{"formula": "Si(111), with one F on each top Si atom", "case": "etch step (*Si)SiF3 → *SiF + SiF2(g) (SiF2 leaving; once the site has reacted with 2 F2), 1.15 nm² cell", "xc": "HSE06-D3(BJ)//r²SCAN+rVV10", "remark": "r2SCAN+rVV10 missed its lab check on barriers; an adsorbed atom starts beneath the surface; the saddle may be that of another motion", "E_a [eV]": 2.02, "activation energy of the reverse reaction, measured from the adsorbed products [eV]": 0.49, "overall barrier height with desorption, max(E_j − E_i) for state j after state i [eV]": 2.02}
{"formula": "chlorine-passivated Si0.5Ge0.5(100)-2×1 surface with a single Cl bonded to every dimer atom", "case": "etch step (*Ge)2(*SiCl)GeCl + HCl(g) → (*Ge)2GeCl2 + *SiHCl (HCl breaking the Ge-Si dimer bond), at the Ge that starts bonded to Cl at 2.16, Ge at 2.44, Ge at 2.45 and Si at 2.47 Å, whose 2.47 Å bond breaks, 1.22 nm² cell", "xc": "r²SCAN+rVV10", "remark": "this method missed its lab check on barriers; one random arrangement of the alloy", "ΔE‡ relative to the adsorbed reactants [eV]": 1.63, "transition-state energy relative to the separated reactants [eV]": 1.46, "backward barrier [eV]": 1.39, "effective activation energy E_a,eff (greatest rise from any state to any later state) [eV]": 1.63}
{"formula": "α-cristobalite SiO2(101) with 4.9 Q3 silanols (single Si-OH) per nm²", "case": "reaction O-SiH3* + O3 → O-SiH2(OOOH)* (oxidant's insertion; following O-H* + SiH3(NiPr2) → O-SiH3* + HNiPr2; the grafted Si is bonded to one O of the surface), 1.63 nm² cell", "xc": "r²SCAN+rVV10", "remark": "not checked against measurements; one determinant describes ozone poorly", "forward reaction barrier from the adsorbed state [eV]": 0.29, "transition-state energy relative to the separated reactants [eV]": -0.02, "reverse activation barrier E_a(rev) [eV]": 3.95, "ΔE‡_overall, largest rise from any state to a subsequent one [eV]": 0.29}
{"formula": "amorphous Si3N4 surface with 4.3 NH2 nm⁻² and 4.3 NH nm⁻²", "case": "reaction C2H3O2* + H2O → AcOH + OH* at a full inhibitor layer of acetic acid (bound by AcOH + NH2* → C2H3O2* + NH3; 4.3 per nm²), 1.16 nm² cell", "xc": "rev-vdW-DF2//r²SCAN+rVV10", "remark": "r2SCAN+rVV10 missed its lab check on layers' densities and losses; its edge-sharing tetrahedra may be unusually reactive; one patch of a glass that a learned potential made; the saddle covers only part of the step; the slab has a lower form; the top comes before the co-reactant splits", "transition-state energy relative to the adsorbed state [eV]": 0.89, "transition-state energy relative to the separated reactants [eV]": 0.32}
{"formula": "hydroxylated monoclinic HfO2(-111) surface with terminal and bridging OH densities of 2.3 and 2.3 nm⁻², respectively", "case": "reaction O-Hf(OMe)3* + H2O → O-Hf(OH)(OMe)2* + MeOH (co-reactant's ligand exchange; following O-H* + Hf(OMe)4 → O-Hf(OMe)3* + MeOH; the grafted Hf is bonded to two O of the surface), 1.31 nm² cell", "xc": "r²SCAN+rVV10", "remark": "this method missed its lab check on barriers; the barrier may be largely the molecule's release from another site", "forward reaction barrier from the adsorbed state [eV]": 1.09, "transition-state energy relative to the separated reactants [eV]": -0.27, "reverse reaction barrier relative to the adsorbed product state [eV]": 0.31, "overall kinetic barrier for reaction and desorption (largest cumulative climb between any state and a later one) [eV]": 1.49}
{"formula": "otherwise clean silicon (001)-2×1 surface with one phosphorus atom just beneath the site", "case": "reaction Cl* + H* → HCl(g) (recombinative desorption) at neighbouring atoms of two dimers in one row (Si-Cl and Si-H), 2.36 nm² cell", "xc": "RPBE//r²SCAN+rVV10", "remark": "r2SCAN+rVV10 missed its lab check on barriers; no saddle was found", "E_a [eV]": 2.28}